Calculated properties

* cubic perovskite BaNbO3 (space group Pm-3m), Yb_Ba, 1 in 8: PBEsol (remark: doubtful: the cells may differ in a second way, such as a distortion that only some of them made, so their differences needn't come from the stated change) average of the 12 shortest interatomic distances from the doping site 2.859 angstrom
* Ba2 Nb5 O9 (space group P4/mmm), Ta_Ba, 1 in 4: PBEsol (remark: doubtful: the result may have an error that comes from the set-up or the analysis) average of the 12 shortest interatomic distances from the doping site 2.701 angstrom